First-principles data

1. Ba2 In1 Sn3 Zn4 (P-4m2, #115): r²SCAN unscreened Drude plasma energy 3.96 eV, lowest bare plasma energy over all polarisations 1.66 eV, lowest plasmon energy 11.19 eV, solar absorptance of an opaque sample 43 %, visible light transmittance of a 10 nm film 19 %, hyperbolic bandwidth 0.00 eV